Crystal	Space group	Case	Functional	Remark	Result
hexagonal Mg<sub>2</sub>Sn<sub>3</sub>O<sub>8</sub>	P6<sub>3</sub>mc, #186	electron carriers	r2SCAN + SOC	-	absolute Seebeck coefficient S(T = 900 K) at doping level N = 1e+18 cm⁻³ -486 uV/K; absolute Seebeck coefficient S(T = 900 K) at doping level N = 1e+19 cm⁻³ -291 uV/K; absolute Seebeck coefficient S(T = 900 K) at doping level N = 1e+20 cm⁻³ -120 uV/K
Cu2MoSe4	I-42m	at 600 K	r2SCAN+rVV10	-	κ-weighted median phonon group velocity for transport along the least conductive direction 1.2 km/s; median phonon scattering time for heat-carrying modes in the direction of poorest heat conduction 22 ps
monoclinic KSmP<sub>2</sub>S<sub>6</sub>	P2<sub>1</sub>, #4	-	r²SCAN	signs depend on the cell's orientation	ionic Pockels tensor component r<sub>12</sub>^ion 0.87 pm/V; ionic Pockels tensor component r<sub>22</sub>^ion -0.04 pm/V; ionic Pockels tensor component r<sub>61</sub>^ion 0.48 pm/V; ionic Pockels tensor component r<sub>41</sub>^ion -0.30 pm/V; ionic Pockels tensor component r<sub>32</sub>^ion -0.32 pm/V; ionic Pockels tensor component r<sub>43</sub>^ion -0.11 pm/V
LaSnSbO6	P312	-	r²SCAN	-	La RMS displacement per axis at 0 K 0.035 Å; Sn RMS displacement per axis at 0 K 0.031 Å; Sb RMS displacement per axis at 0 K 0.030 Å; O RMS displacement per axis at 0 K 0.056 Å
orthorhombic CaSn<sub>3</sub>Se<sub>4</sub>	Cmmm, #65	-	r2SCAN+rVV10	-	mean atomic volume 26.9 Å^3/atom
rhombohedral Ba<sub>4</sub>HfO<sub>6</sub>	R-3c, #167	electron carriers	r2SCAN + SOC	-	maximum power factor per unit relaxation time (PF/τ) at 300 K 7.7 ×10¹⁰ W/(m K² s); maximum power factor per unit relaxation time (PF/τ) at 600 K 15 ×10¹⁰ W/(m K² s); maximum power factor per unit relaxation time (PF/τ) at 900 K 19 ×10¹⁰ W/(m K² s)
tetragonal Hf<sub>2</sub>FePtBi<sub>2</sub>	I-42d, #122	temp. 600 K	r²SCAN	-	phononic part of the thermal conductivity for heat flow along the crystallographic a axis 3.5 W/(m K); κ<sub>L</sub>,b 3.5 W/(m K); κ<sub>ph</sub> ∥ c 3.2 W/(m K)
monoclinic Ca<sub>2</sub>ScSbO<sub>6</sub>	C2/m, #12	-	r²SCAN	has imaginary modes	largest imaginary phonon frequency -125 cm-1; ω<sub>max</sub> 784 cm-1; frequency of the uppermost LO branch as q → 0 784 cm-1
triclinic Fe<sub>12</sub>O<sub>13</sub>	P1, #1	-	r2SCAN+U	-	Fe phonon band center 204 cm-1; O phonon band center 389 cm-1
monoclinic YSc<sub>3</sub>S<sub>6</sub>	P2<sub>1</sub>/m, #11	-	HSE06 + SOC	-	conductivity-to-relaxation-time ratio (undoped, most conductive direction, 900 K) 0.00042 ×10¹⁸ per Ω m s; undoped electrical conductivity over relaxation time along the second principal axis at 900 K 0.00042 ×10¹⁸ per Ω m s; smallest principal value of intrinsic σ/τ at 900 K 0.00017 ×10¹⁸ per Ω m s
triclinic PtSe<sub>2</sub>F	P-1, #2	temp. 300 K	r2SCAN+rVV10	-	frequency ω at which the normalized cumulative κ<sub>L</sub> of 100 nm grains reaches 50% 54 cm-1; frequency ω at which the normalized cumulative κ<sub>L</sub> of 100 nm grains reaches 90% 126 cm-1
β-NaFeO2-type CdGeN<sub>2</sub>	-	-	r2SCAN + SOC	-	undoped Seebeck coefficient at 900 K -655 uV/K